First-principles data

When the aluminum–nitrogen complex (Al(Zr)–N(O)) in HZO (Pc) (polar orthorhombic phase, Hf and Zr in alternate (001) planes, charge -1, spin 1/2, on the O site with 1 Hf and 2 Zr at a mean 2.11 Å, about C1 symmetry, nucleus: Hf with 6 O at 2.02 to 2.32 Å and 1 N at 2.22 Å, 2.22 Å from the atom with the most spin) is calculated with HSE (remark: the isotropic part lacks core polarization), the hafnium-177 hyperfine interaction tensor eigenvalue closest to zero is -19.7 MHz, the ¹⁷⁷Hf HFC principal value A_ii (second largest in magnitude) is -21.1 MHz and the largest-magnitude principal value of the ¹⁷⁷Hf hyperfine tensor is -22.0 MHz. We ran HSE on the aluminum–copper complex (Al(Hf)–Cu(i)) in monoclinic hafnium oxide (charge +1, spin 1/2, about C1 symmetry, nucleus: Hf with 7 O at 2.04 to 2.22 Å, 3.88 Å from the atom with the most spin) (remark: hardly checked against measurements for such a metal; the isotropic part lacks core polarization) and found that its hafnium-177 hyperfine interaction tensor eigenvalue closest to zero is 2.34 MHz, its ¹⁷⁷Hf HFC principal value A_ii (second largest in magnitude) is 2.36 MHz and its largest-magnitude principal value of the ¹⁷⁷Hf hyperfine tensor is 4.53 MHz.